Simulation summary

| Formula | Space group | Case | Method | Remark | Result |
|---|---|---|---|---|---|
| a-InGaZnO₄ (6.9 OH/nm²) | - | band of the scissor of CH2 bonded to C and N (mixed with the antisymmetric deformation of CH3 bonded to C; 2 modes per cell) at the reacting site before the step O-H* + O-SiH2(NEt2)* → (O)2SiH2* + HNEt2 (earlier: SiH2(NEt2)2 binds at O-H and loses NEt2 as HNEt2), lateral cell size 1.2 nm² | PBEsol | such values missed their lab check in r2SCAN+rVV10; one small patch, and a learned potential made the glass | harmonic wavenumber (intensity-weighted mean) 1425 cm-1 |
| amorphous Si2N2O with 1.7 NH2, 3.4 OH and 3.4 NH per nm² | - | band of the bend of OH bonded to Si (mixed with the rock of NH2 bonded to Si; antisymmetric Si-N stretch of NH bonded to two Si; the 3rd highest in wavenumber of 3 such; one mode per cell), 1.2 nm² cell | rev-vdW-DF2 | such values missed their lab check in r2SCAN+rVV10; one small patch, and a learned potential made the glass | harmonic wavenumber 831 cm-1 |
| α-cristobalite SiO2(101) with 4.9 single silanols per nm² | - | band of the O-H stretch of hydrogen-bonded OH bonded to Hf and Si (one mode per cell) at the reacting site before the step O-HfCl3* + H2 → O-HfHCl2* + HCl (earlier: HfCl4 binds at O-H and loses Cl as HCl), 1.6 nm² cell | rev-vdW-DF2 | such values missed their lab check in r2SCAN+rVV10 | harmonic wavenumber 3392 cm-1 |
| pristine (010) face of beta-Ga₂O₃ | - | band of the symmetric N-C stretch of CH3 bonded to N (one mode per cell) at the reacting site after the step SiMe3(NMe2) → SiMe3* + NMe2*, lateral cell size 1.4 nm² | rev-vdW-DF2 | such values missed their lab check in r2SCAN+rVV10; the product may have lower forms | harmonic wavenumber 882 cm-1 |
| a-HfO₂ (6.7 OH/nm²) | - | band of the bend of OH bonded to two Hf (mixed with the Hf-O stretch of OH bonded to two Hf; the 5th highest in wavenumber of 5 such; 5 modes per cell) at the reacting site after the step O-H* + O-HfCl3* → (O)2HfCl2* + HCl (earlier: HfCl4 binds at O-H and loses Cl as HCl), lateral cell size 1.2 nm² | PBEsol | such values missed their lab check in r2SCAN+rVV10; one small patch, and a learned potential made the glass; the product may have lower forms | harmonic wavenumber (intensity-weighted mean) 592 cm-1 |
| pristine Mo(110) | - | band of the rock of CH3 bonded to Si (mixed with the rock of CH3 bonded to Mo and Si; the higher in wavenumber of 2 such; one mode per cell) at the reacting site before the step Cl* + SiMe3* → SiMe3Cl (earlier: SiMe3Cl dissociates at its bond to Cl), lateral cell size 1.1 nm² | rev-vdW-DF2 | such values missed their lab check in r2SCAN+rVV10 | harmonic wavenumber 800 cm-1 |
| pristine Ir(111) | - | gain peak (mostly the symmetric C-H stretch of CH3 bonded to Ga) in the infrared difference spectrum (after less before, reacting groups only, field normal to the surface, 20 cm-1 line width) of the step GaMe3 → GaMe2* + Me*, lateral cell size 1.0 nm² | r2SCAN+rVV10 | such values missed their lab check in r2SCAN+rVV10; the product may have lower forms | harmonic wavenumber 3005 cm-1 |
| Ru(0001)-(2×2)-O (hcp hollow, 1/4 ML) | - | band of the up-and-down vibration of H bonded to three Ru (one mode per cell) at the reacting site after the step RuCp2 → C10H9Ru* + H* (RuCp2 dissociates at a C-H bond of a ring), lateral cell size 1.0 nm² | PBEsol | such values missed their lab check in r2SCAN+rVV10; the product may have lower forms | harmonic wavenumber 1187 cm-1 |
| 2H-WSe₂ | - | oxygen substituting for selenium neighboring tantalum substituting for tungsten, 2H polytype, at the measured lattice, charge -1, Cs symmetry, local vibrational mode: the 3rd highest of 4 | HSE06 | - | harmonic wavenumber 492 cm-1 |
| bare AlN(10-10) | - | band of the symmetric C-H stretch of CH3 bonded to N (6 modes per cell) at the reacting site after the step Hf(NMe2)4 → Hf(NMe2)3* + NMe2*, 0.9 nm² cell | HSE06-D3(BJ) | the product may have lower forms | harmonic wavenumber (intensity-weighted mean) 2974 cm-1 |
| β-Si₃N₄(0001) functionalized with NH₂ at 6.0/nm² and NH at 6.0/nm² | - | band of the umbrella of CH3 bonded to C (mixed with the wag of CH2 bonded to C and N; one mode per cell) at the reacting site after the step N-Hf(NH2)(NEtMe)2* + NH3 → N-Hf(NH2)2(NEtMe)* + HNEtMe (earlier: Hf(NEtMe)4 binds at N-H and loses NEtMe as HNEtMe, then NH3 replaces the grafted group's NEtMe with NH2, releasing HNEtMe), lateral cell size 1.5 nm² | PBEsol | such values missed their lab check in r2SCAN+rVV10; the product may have lower forms | harmonic wavenumber 1308 cm-1 |
| TiN(111) with 1 ML O in the next-layer N positions and H on one third of the O | - | band of the umbrella of CH3 bonded to Si (3 modes per cell) at the reacting site after the step O-H* + SiMe3(NMe2) → O-SiMe3* + HNMe2, lateral cell size 0.9 nm² | rev-vdW-DF2 | such values missed their lab check in r2SCAN+rVV10; an idealized termination; the product may have lower forms | harmonic wavenumber (intensity-weighted mean) 1237 cm-1 |
| α-Al2O3 | R-3c | Ga on Al's site next to N on O's site, charge +4, C1 symmetry, local vibrational mode: the 2nd highest of 2, an asymmetric O-N-O stretch | r²SCAN | its lab check passed, but had no case like this | harmonic wavenumber 934 cm-1; harmonic wavenumber (¹⁵N in place of ¹⁴N at the defect's N) 920 cm-1; harmonic wavenumber (¹⁸O in place of ¹⁶O at an O 1.39 Å from the defect's N) 923 cm-1 |
| A-type La₂O₃ | - | nitrogen substituting for oxygen neighboring zirconium substituting for lanthanum, charge 0, at a 4-fold site of O, C3v symmetry, local vibrational mode: the 2nd highest of 2, mostly of atoms other than the defect's N | RPBE at r2SCAN's lattice | its lab check passed, but had no case like this; may lie within the host's longitudinal optical band | harmonic wavenumber 552 cm-1 |
| CdTe | - | silver substituting for cadmium neighboring hydrogen in an interstitial position, charge 0, C3v symmetry, local vibrational mode: the highest of 2, mainly a stretch of Te-H | PBEsol at r2SCAN's lattice | - | harmonic wavenumber (64-site cell, one k-point) 1629 cm-1 |
| pristine Pt(111) | - | band of the antisymmetric Ru-O stretch of O bonded to Pt and Ru (one mode per cell) at the reacting site after the step RuO4 → RuO3* + O*, lateral cell size 1.1 nm² | rev-vdW-DF2 | such values missed their lab check in r2SCAN+rVV10; the product may have lower forms | harmonic wavenumber 700 cm-1 |